DFT results

When Al3Pt4Sc (R-3m, #166) is calculated with PBEsol, the lowest ω_opt(Γ) (< 0 if imaginary) is 62.92 1/cm.
We ran PET-MAD-S 1.6 (machine-learned potential) on RuY6Sb2 (P-62m, #189) and found that its lowest ω_opt(Γ) (< 0 if imaginary) is 63.04 1/cm.
When MnCa2I6 (R-3, #148) is calculated with rVV10, the lowest ω_opt(Γ) (< 0 if imaginary) is 39.48 1/cm.
We ran PET-OMAD-S (machine-learned potential) on Al3PdSc3Si2 (P-62m, #189) and found that its lowest ω_opt(Γ) (< 0 if imaginary) is 133.0 1/cm.